Computed values

* RbCuCl3 [C2/c], (001) surface, ending in Cl over Cu, from the bulk band edges: HSE06 E_vac − E_VBM 8.4 eV
* (01-12) Ba3Ta2O8 surface [R-3m], O-terminated, with Ba beneath, from the bulk band edges: r²SCAN E_vac − E_VBM 5.8 eV
* (110) AgInTeS surface [Cc], Te-terminated, with In beneath, from the bulk band edges: HSE06 E_vac − E_VBM 5.7 eV
* (100) Al2V4O9 surface [C2/c], O-terminated, with V2O2 beneath, from the bulk band edges: r2SCAN+U E_vac − E_VBM 5.5 eV
* NdFe3(BO3)4 (neodymium ferroborate) [R32], (11-23) face, O-terminated, with a half-occupied layer of O, Nd, a half-occupied layer of B, a half-occupied layer of O, O, BO, a half-occupied layer of Fe and O beneath, from the bulk band edges: r2SCAN+U (remark: 4f levels left out) E_vac − E_VBM 6.8 eV
* (01-12) Ba2LaFe3O9 surface [P-3m1], terminated by a half-occupied layer of O, with BaFeO and 2 O beneath, from the bulk band edges: HSE06 E_vac − E_VBM 5.9 eV
* K2MoO4 (potassium molybdate) [C2/m], (20-1) face, K-terminated, with O beneath, from the bulk band edges: r²SCAN E_vac − E_VBM 5.1 eV
* (10-1) α-lanthanum disulfide surface [P2_1/c], La-terminated, with S beneath, from the bulk band edges: HSE06 E_vac − E_VBM 5.0 eV